Computed values

crystal; space group; system; functional; remark; result; expt.
YAl4N5; C2/m; -; GGA-PBEsol; -; "lowest q = 0 optical phonon frequency ν_opt (minus sign if imaginary) 180.1 1/cm; average ε∞ 6.497; direction-averaged n(0) 2.549"; -
PtCoGeSi; Pmc2_1; -; SevenNet-0 (machine-learned potential); -; lowest q = 0 optical phonon frequency ν_opt (minus sign if imaginary) 64.47 1/cm; -
B3Sb2As; Imm2; +1.5% biaxial strain parallel to (001); GGA-PBEsol; -; lowest q = 0 optical phonon frequency ν_opt (minus sign if imaginary) 123.3 1/cm; -
zincblende GaN; F-43m; uniaxial [111] strain of +3%; GGA-PBE; -; "lowest q = 0 optical phonon frequency ν_opt (minus sign if imaginary) 477.5 1/cm; average ε∞ 6.391"; unstrained GaN (zinc blende, F-43m): electronic permittivity = 5.35 (single crystal, 300 K)
HgCdSTe; R3m; -; PET-OMat-S (machine-learned potential); -; lowest q = 0 optical phonon frequency ν_opt (minus sign if imaginary) 14.89 1/cm; -
GeSi3O8; C2; at 16 gigapascals; r²SCAN; -; lowest q = 0 optical phonon frequency ν_opt (minus sign if imaginary) 82.34 1/cm; -
cubic perovskite CsCdF3; Pm-3m; -; LDA; -; lowest q = 0 optical phonon frequency ν_opt (minus sign if imaginary) 84.49 1/cm; -
Mg2LaTe3F; P-6m2; -; PET-MAD-S 1.6 (machine-learned potential); -; lowest q = 0 optical phonon frequency ν_opt (minus sign if imaginary) 63.06 1/cm; -
FePI; Pmn2_1; uniaxial [010] strain of -1%; MACE-MPA-0 (machine-learned potential); doubtful: it relaxed to a cell whose proportions differ from the given one's by over 8%; lowest q = 0 optical phonon frequency ν_opt (minus sign if imaginary) 65.17 1/cm; -
copper beryllium arsenide (CuBe4As3); P-6m2; -; PET-OMat-S (machine-learned potential); -; lowest q = 0 optical phonon frequency ν_opt (minus sign if imaginary) -186.5 1/cm; -
Cd2TeS; P-4m2; -; GGA-PBEsol; -; lowest q = 0 optical phonon frequency ν_opt (minus sign if imaginary) 41.96 1/cm; -
tungsten sulfide (WS2); P6_3/mmc; +3.6% biaxial strain parallel to (0001); PBE+D3(BJ); -; "lowest q = 0 optical phonon frequency ν_opt (minus sign if imaginary) 26.08 1/cm; average ε∞ 12.18"; unstrained WS2 (3R, R3m): electronic permittivity = 19 (in the basal plane, 298 K, derived from reflectance at 0.83 um)
LiMn2Te4; Fd-3m; -; SevenNet-0 (machine-learned potential); -; lowest q = 0 optical phonon frequency ν_opt (minus sign if imaginary) 13.14 1/cm; -
copper aluminum telluride (CuAlTe2); P3m1; at 6 gigapascals; GGA-PBEsol; -; lowest q = 0 optical phonon frequency ν_opt (minus sign if imaginary) 18.46 1/cm; -
ZrSnSe4; -; sheet, +1.2% biaxial strain in its plane; GGA-PBEsol; -; lowest q = 0 optical phonon frequency ν_opt (minus sign if imaginary) 13.86 1/cm; -
Hf2SiRuN4; Pmmm; -; PET-OMat-S (machine-learned potential); -; lowest q = 0 optical phonon frequency ν_opt (minus sign if imaginary) -294.8 1/cm; -
beta-GaSe; P63/mmc; -2.25% biaxial strain in the (0001) plane, other dimensions held; PET-MAD-S 1.6+D3(BJ) (machine-learned potential); -; lowest q = 0 optical phonon frequency ν_opt (minus sign if imaginary) 19.60 1/cm; -
intermetallic Li2PdGa; F-43m; -; optB88-vdW; -; lowest q = 0 optical phonon frequency ν_opt (minus sign if imaginary) 138.2 1/cm; -
zirconium hafnium oxide (ZrHfO4); P-4m2; +2% biaxial strain parallel to (001); optB88-vdW; -; lowest q = 0 optical phonon frequency ν_opt (minus sign if imaginary) -119.5 1/cm; -
intermetallic V6FeAu; Pm-3; -; SevenNet-l3i5 (machine-learned potential); -; lowest q = 0 optical phonon frequency ν_opt (minus sign if imaginary) 131.2 1/cm; -
intermetallic MoRu; P-6m2; -; r²SCAN; -; lowest q = 0 optical phonon frequency ν_opt (minus sign if imaginary) 131.1 1/cm; -
indium gallium sulfide (InGaS2); R3m; biaxially strained by +2% in the (0001) plane, cell otherwise fixed; MACE-MPA-0+D3(BJ) (machine-learned potential); -; lowest q = 0 optical phonon frequency ν_opt (minus sign if imaginary) 65.72 1/cm; -
2H-SnS2; -; +3.6% [1-100]/[0001] shear strain; PET-OMat-S+D3(BJ) (machine-learned potential); -; lowest q = 0 optical phonon frequency ν_opt (minus sign if imaginary) 197.2 1/cm; -
Ba2PCl; R-3m; uniaxial [1-100] strain of +3%; GGA-PBE; -; lowest q = 0 optical phonon frequency ν_opt (minus sign if imaginary) 67.27 1/cm; -
Mg5Zn2O7; C2/m; +1.5% uniaxial strain along [010]; GGA-PBEsol; -; "lowest q = 0 optical phonon frequency ν_opt (minus sign if imaginary) 158.2 1/cm; average ε∞ 3.784; direction-averaged n(0) 1.945"; -
cobalt nitride (CoN); F-43m; uniaxial [111] strain of -1.2%; GGA-PBE; -; lowest q = 0 optical phonon frequency ν_opt (minus sign if imaginary) 608.7 1/cm; -
SrBiO2I; Cmcm; uniaxial [100] strain of -1.5%; GGA-PBEsol; -; lowest q = 0 optical phonon frequency ν_opt (minus sign if imaginary) 58.88 1/cm; -
GeTe; -; 2D form; GGA-PBE; -; lowest q = 0 optical phonon frequency ν_opt (minus sign if imaginary) 11.43 1/cm; -
sodium gold telluride (NaAuTe); P4/nmm; -; r²SCAN; -; lowest q = 0 optical phonon frequency ν_opt (minus sign if imaginary) -51.50 1/cm; -
rocksalt ScN; Fm-3m; +2.25% [110]/[001] shear strain; GGA-PBEsol; -; lowest q = 0 optical phonon frequency ν_opt (minus sign if imaginary) 298.1 1/cm; -
RhCuAl4; P4/mmm; -; SevenNet-l3i5 (machine-learned potential); -; lowest q = 0 optical phonon frequency ν_opt (minus sign if imaginary) -58.25 1/cm; -
intermetallic Ta6AuPd; Pm-3; -; EAM (force field); -; lowest q = 0 optical phonon frequency ν_opt (minus sign if imaginary) 68.99 1/cm; -